[HSE06 on r2SCAN geometries] InGaZnO4 in the amorphous phase, O atom (neighbours Ga at 1.93 Å (which has 4 O), Zn at 2.04 Å (4 O), In at 2.07 Å (5 O), In at 2.45 Å (3 O); 3.47 Å from the defect) at an O vacancy holding one H (charge -1; as H on metal; the missing O was bonded to 1 Ga and 2 Zn; nearest metals Ga at 1.8 Å, Zn at 2.1 Å, In at 2.5 Å, Zn at 3.0 Å and Zn at 3.4 Å) (remark: such values missed their lab check; a learned potential made the glass; metals trap two of the electrons, and in HSE06 such forms are almost never as stable as charge +1; includes a lasting rearrangement of the glass): quadrupole coupling C_Q of ¹⁷O = -2.30 MHz, field-gradient asymmetry η = 0.68